First-principles data

m-hafnia, pair made of Ta incorporated on the Hf sublattice and Zr incorporated on the Hf sublattice by DFT-r2SCAN -> complex binding energy (Ta_Hf⁺ + Zr_Hf⁰ ⇌ (Ta_Hf-Zr_Hf)⁺, energy cost of separating the pair) 0.01 eV, complex binding energy (Ta_Hf⁰ + Zr_Hf⁰ ⇌ (Ta_Hf-Zr_Hf)⁰, energy cost of separating the pair) 0.03 eV, complex binding energy (Ta_Hf⁻ + Zr_Hf⁰ ⇌ (Ta_Hf-Zr_Hf)⁻, energy cost of separating the pair) 0.05 eV